According to LC-ωPBE, Cs₂ThIBr₅ (Cm, #8) (remark: doubtful: it includes the strain energy of another functional's geometry) has an energy of mixing from Cs2ThI6 and Cs2ThBr6 in the P-3m1 structure of 2.567 meV/atom.